Computed values

HSE06 on r2SCAN geometries predicts that an In atom (with a share of the trapped electrons; neighbours O at 2.18, 2.25, 2.26, 2.36 and 2.43 Å; nearest metal Zn at 2.84 Å; 1.83 Å from the defect) at an O vacancy (charge 0; the missing O was bonded to 1 In and 2 Zn; nearest metals Zn at 1.7 Å, Zn at 1.8 Å, In at 1.8 Å, In at 3.2 Å and Ga at 3.5 Å) in non-crystalline In–Ga–Zn oxide with [In]:[Ga]:[Zn] = 3:1:2 (remark: such values missed their lab check, which had only other elements; a learned potential made the glass) has an indium-115 quadrupolar coupling C_Q of -298 MHz and a quadrupolar asymmetry parameter η_Q of 0.08.

HSE06 on r2SCAN geometries gives an In atom (bonded to 7 O; 2.98 Å from the defect) at an O vacancy holding one H (charge -1; as H on metal; the missing O was bonded to 3 In and 1 Zn; nearest metals In at 1.8 Å, In at 2.1 Å, Zn at 2.2 Å, In at 2.3 Å and Ga at 3.2 Å) in non-crystalline In–Ga–Zn oxide with [In]:[Ga]:[Zn] = 2:1:1 (remark: such values missed their lab check, which had only other elements; a learned potential made the glass; it may ionize in a larger cell; metals trap two of the electrons, and in HSE06 such forms are almost never as stable as charge +1; the sign means little, as η is near 1) an indium-115 quadrupolar coupling C_Q of -252 MHz.

r2SCAN gives an In atom (bonded to 6 O; 3.89 Å from the defect) at an O vacancy holding one H (charge -1; as H on metal; the missing O was bonded to 2 In and 2 Zn; nearest metals Zn at 1.8 Å, Zn at 2.0 Å, In at 2.1 Å, In at 2.6 Å and Zn at 3.8 Å) in amorphous InGaZnO₄ (remark: such values missed their lab check, which had only other elements; a learned potential made the glass; it may ionize in a larger cell; metals trap two of the electrons, and in HSE06 such forms are almost never as stable as charge +1) an indium-115 quadrupolar coupling C_Q of 285 MHz and a quadrupolar asymmetry parameter η_Q of 0.42.

LAK on r2SCAN geometries predicts that an In atom (bonded to 5 O; 3.86 Å from the defect) at an O vacancy holding two H (charge +2; as one H on metal and a hydroxyl; the missing O was bonded to 3 In; nearest metals In at 2.0 Å, In at 2.3 Å, In at 2.7 Å, Zn at 2.8 Å and In at 3.5 Å) in amorphous In-Zn oxide (In:Zn = 5:1) (remark: such values missed their lab check, which had only other elements; a learned potential made the glass) has an indium-115 quadrupolar coupling C_Q of 124 MHz.